DFT results

Crystal  Symmetry  Case  Theory  Remark  Result
amorphous Ga2O3  -  O atom (bonded to 2 Ga; to 4 Ga without the defect; 1.98 Å from the defect) at an O vacancy (charge +2; the missing O was bonded to 4 Ga; nearest metals Ga at 1.9 Å, Ga at 2.1 Å, Ga at 2.4 Å, Ga at 2.6 Å and Ga at 3.1 Å)  r2SCAN meta-GGA  such values missed their lab check; a learned potential made the glass  electric quadrupole coupling constant C_Q of the O-17 nucleus 4.90 MHz; η (EFG) 0.46
α-quartz silica  -  O interstitial, spin state with total moment 0 μB for defect charge 0 and 1 μB for defect charge -1  r2SCAN meta-GGA  a lower electronic state was found; such values missed their lab check  energy released on relaxing charge state 0 from the equilibrium geometry of charge state -1 to its own 2.85 eV; dimensionless Huang–Rhys coupling constant S for the defect relaxing in charge state 0 from its charge -1 geometry 79; ħω_eff, charge state q = 0, along the 0/-1 configuration coordinate 33 meV; ħω_eff, charge state q = -1, along the 0/-1 configuration coordinate 50 meV
amorphous In-Ga-Zn oxide (In:Ga:Zn = 1:2:1)  -  O vacancy (charge +1; the missing O was bonded to 1 In and 2 Ga; nearest metals Ga at 1.7 Å, In at 2.7 Å, Ga at 2.9 Å, Ga at 3.0 Å and Zn at 3.1 Å)  HSE06 hybrid DFT  not checked against measurements; a learned potential made the glass  energy measured from the midpoint of the two neighbouring charge states' energies (never thermodynamically stable if positive) 0.91 eV
Mg at the coincidence interface of Cu(111) with N-terminated WC-type TaN(0001)  -  substituting on the most open Cu site, one solute atom per 0.66 nm², matched at 4:3 surface cells, rotated by 30°, TaN strained by -0.6% and -0.6%  r2SCAN meta-GGA  not checked against measurements; an idealized interface, with no sites tried inside the TaN  solute segregation energy, referenced to a substitutional site in bulk Cu (negative values favour segregation) -0.04 eV
SnS-structured SnS in the monolayer limit  -  at -2% strain along the armchair axis with the other axis held, uniform polarization reversal at fixed lattice  r2SCAN meta-GGA  not checked against measurements  switching barrier E_b 122.80 meV per 4-atom cell
a-GaZnO (Ga:Zn = 5:1)  -  Ga atom (with a share of the trapped electrons; neighbours O at 1.91, 1.96 and 1.99 Å; nearest metal Ga at 2.80 Å; 1.75 Å from the defect) at an O vacancy (charge 0; the missing O was bonded to 2 Ga and 2 Zn; nearest metals Ga at 1.5 Å, Ga at 1.7 Å, Zn at 2.5 Å, Zn at 2.6 Å and Ga at 3.3 Å)  r2SCAN meta-GGA  such values missed their lab check; a learned potential made the glass  NQCC C_Q for Ga-71 -24.7 MHz; η (EFG) 0.60
decomposition of chemisorbed or physisorbed HCO to surface-bound CO and H on Al/Ni-terminated NiAl(110)  -  -  RPBE//rev-vdW-DF2  not checked against measurements  energy change of the surface reaction, each species adsorbed on its own -0.65 eV
gas-phase dissociation HtBu-amd → (CH3)2CNHC(CH3)NC(CH3)3 + CH3  -  parent molecule: N,N'-di-tert-butylacetamidine  r2SCAN-D4//ωB97X-D3(BJ)  not checked against measurements  bond cleavage energy at 0 K 3.08 eV
amorphous In-Ga-Zn-O (In:Ga:Zn = 2:1:3)  -  O atom (bonded to 1 In, 2 Ga and 1 Zn at 1.96 to 2.28 Å), quenched sample no. 1, free of defects  r2SCAN meta-GGA  such values missed their lab check; a learned potential made the glass  electric quadrupole coupling constant C_Q of the O-17 nucleus 2.01 MHz; η (EFG) 0.86
W (tungsten)  Im-3m  W vacancy at the 1/2⟨111⟩ 71° mixed dislocation, b = 1/2⟨111⟩, ξ ∥ ⟨111⟩, (110) glide plane, defect repeated periodically every 8.2 Å along the line  DFT (PBEsol)  the same calculation in r2SCAN missed its lab check  E_b to the dislocation, positive if attractive 2.12 eV
H interstitial in amorphous In-Ga-Zn-O (In:Ga:Zn = 4:2:3)  -  simulation cell of 168 atoms, sample ID 1  HSE06 + transition-state theory with r2SCAN prefactors  a learned potential made the glass; the activation energy is too high, to judge by measurements; the highest saddle's energy is only estimated  activation energy E_a for diffusion of the defect with charge +1 between 100 and 400 °C 1.57 eV; log10 D_0 (cm²/s), q = +1, 100–400 °C -0.1
dissociation of adsorbed HCOOH into adsorbed HCOO and H on Cl-precovered Mo(110) (5.3 Cl atoms per nm²)  -  surface cell area 1.12 nm²  optB88-vdW//rev-vdW-DF2  the same calculation in rev-vdW-DF2 missed its lab check on clean surfaces' barriers; the barrier may be too high, as the path starts above the reactants' lowest state; the layer rearranges into a higher form than its reference, and a lower one may exist  ΔΔE_TS (covered − clean, each vs. gas phase) 0.54 eV